First-principles data

crystal, symmetry, functional, volume [Å³ per atom]
MgHfF6, P312, r²SCAN0, 12.9